Computed values

Compound, Symmetry, Method, Result
hexagonal Hf3Rh2CuAl3, P-62m, r2SCAN, mean Hf Bader volume 14.0 Å³; mean Rh Bader volume 25.1 Å³; mean Cu Bader volume 23.6 Å³; mean Al Bader volume 11.1 Å³
orthorhombic MnPd2Au3, Fddd, r2SCAN, mean Mn Bader volume 11.2 Å³; mean Pd Bader volume 16.3 Å³; mean Au Bader volume 17.9 Å³
tetragonal CaV2Ir2, I4/mmm, r2SCAN, mean Ca Bader volume 13.2 Å³; mean V Bader volume 11.3 Å³; mean Ir Bader volume 27.7 Å³
Ba3P6O6N8, P-3, r2SCAN, mean Ba Bader volume 23.7 Å³; mean P Bader volume 3.2 Å³; mean O Bader volume 15.2 Å³; mean N Bader volume 15.0 Å³
Pt6InBi, P4/mmm, r2SCAN, mean Pt Bader volume 17.6 Å³; mean In Bader volume 12.8 Å³; mean Bi Bader volume 16.5 Å³
orthorhombic RbCmSiS4, Pnma, r2SCAN+rVV10, mean Rb Bader volume 28.1 Å³; average Bader volume of Cm 19.5 Å³; mean Si Bader volume 5.3 Å³; mean S Bader volume 31.2 Å³
tetragonal ordered SrIn0.8Ga0.2, P4/mmm, r2SCAN, mean Sr Bader volume 21.7 Å³; mean In Bader volume 44.3 Å³; mean Ga Bader volume 39.4 Å³
tetragonal K2CuMnBr6, I4/m, r2SCAN+U+rVV10, mean K Bader volume 22.2 Å³; mean Cu Bader volume 12.2 Å³; mean Mn Bader volume 11.8 Å³; mean Br Bader volume 34.9 Å³
hexagonal Sc3RhGa3Si2, P-62m, r2SCAN, mean Sc Bader volume 11.3 Å³; mean Rh Bader volume 21.3 Å³; mean Ga Bader volume 16.3 Å³; mean Si Bader volume 23.4 Å³
monoclinic KNaBeCl4, P2_1/m, r2SCAN+rVV10, mean K Bader volume 21.0 Å³; mean Na Bader volume 9.5 Å³; mean Be Bader volume 1.8 Å³; mean Cl Bader volume 32.7 Å³
triclinic FeB2O4, P-1, r2SCAN+U, mean Fe Bader volume 9.4 Å³; mean B Bader volume 1.2 Å³; mean O Bader volume 11.2 Å³
Cu2Mo3Se4, P-1, r2SCAN, mean Cu Bader volume 14.8 Å³; mean Mo Bader volume 13.9 Å³; mean Se Bader volume 26.3 Å³
orthorhombic Lu2Mo3Si4, Pnma, r2SCAN, mean Lu Bader volume 13.7 Å³; mean Mo Bader volume 16.4 Å³; mean Si Bader volume 17.2 Å³
monoclinic Ba2SnSbAs, P2_1/m, r2SCAN+rVV10, mean Ba Bader volume 31.4 Å³; mean Sn Bader volume 36.2 Å³; mean Sb Bader volume 51.3 Å³; mean As Bader volume 41.4 Å³
tetragonal ThPuS4, P4/mmm, r2SCAN, mean Th Bader volume 20.1 Å³; mean Pu Bader volume 18.7 Å³; mean S Bader volume 26.0 Å³
tetragonal MoPd6Sn, P4/mmm, r2SCAN, mean Mo Bader volume 13.8 Å³; mean Pd Bader volume 15.8 Å³; mean Sn Bader volume 15.8 Å³
BaAg4Al9, I4/mcm, r2SCAN, mean Ba Bader volume 26.8 Å³; mean Ag Bader volume 24.8 Å³; mean Al Bader volume 15.2 Å³
monoclinic C5H8AgBrN2, C2/c, r2SCAN+rVV10, mean Ag Bader volume 21.5 Å³; mean C Bader volume 9.4 Å³; mean N Bader volume 12.3 Å³; mean H Bader volume 6.7 Å³; mean Br Bader volume 36.6 Å³
monoclinic Tm2NCl3, C2/m, r2SCAN+rVV10, mean Tm Bader volume 13.7 Å³; mean N Bader volume 16.2 Å³; mean Cl Bader volume 27.7 Å³
K3Ta2AsSe11, Cc, r2SCAN+rVV10, mean K Bader volume 22.0 Å³; mean Ta Bader volume 13.3 Å³; mean As Bader volume 24.1 Å³; mean Se Bader volume 32.0 Å³
monoclinic K2Ac2NpS6, C2/m, r2SCAN+rVV10, mean K Bader volume 22.5 Å³; mean Ac Bader volume 25.3 Å³; mean Np Bader volume 19.5 Å³; mean S Bader volume 37.0 Å³
FeZr6Cl14, Cmce, r2SCAN+rVV10, mean Fe Bader volume 20.8 Å³; mean Zr Bader volume 13.3 Å³; mean Cl Bader volume 29.5 Å³
Zr2FeP, Amm2, r2SCAN, mean Zr Bader volume 15.0 Å³; mean Fe Bader volume 17.3 Å³; mean P Bader volume 20.7 Å³
orthorhombic CoMoPoO6, P2_12_12, r2SCAN+U+rVV10, mean Co Bader volume 9.7 Å³; mean Mo Bader volume 9.7 Å³; mean Po Bader volume 16.4 Å³; mean O Bader volume 13.4 Å³